Simulation summary

At the DFT-r2SCAN level, the (001) surface of YbFe4Ge2 in P42/mnm (9.4 Å film) (remark: doubtful) shows a work function of 4.22 eV. According to DFT-PBEsol, the (0 0 1) monoclinic Ag2RhF8 surface in C2/m, monoclinic (8.7 Å thick layer) has a work function of 7.33 eV. According to HISS, the (110) surface of Nb2FePd in P4/mmm (7.9 Å film) has a work function of 4.04 eV. According to vdW-DF3-opt2, the (10-10) trigonal Nb6CN2 surface in P-31m, trigonal (18.4 Å thick layer) has a work function of 3.92 eV.